{"compound": "tetragonal Ti4WRu3", "space_group": "P4/mmm", "system": "(1 1 0) surface plane, film 6.5 angstroms in thickness", "method": "HSE06", "calculated band gap [eV]": 0.00}
{"compound": "Y3Cu2Ga9", "space_group": "C2/m", "system": "Cd substituting for Ga (6-fold site), 1 in 18", "method": "HSE06", "remark": "doubtful: it includes the strain energy of another functional's geometry", "substitution energy [eV]": 0.38}